Simulation summary

Crystal & Symmetry & Case & Functional & Work function φ [eV] \\
\hline
ScAgCd & I4mm & (110) surface & r2SCAN+rVV10 & 4.18 \\